First-principles data

crystal, symmetry, system, method, remark, a_iso(⁶⁷Zn) [MHz], ⁶⁷Zn anisotropic hyperfine constant b (A∥ = a + 2b) [MHz]
wurtzite ZnO, P63mc, "Al on Zn's site next to a vacancy of Zn, charge 0, spin 1/2, about C1 symmetry, nucleus: Zn with 4 O at 1.93 to 2.00 Å, 2.0 Å from the atom with the most spin", HSE06, the isotropic part lacks core polarization, -17.9, -1.62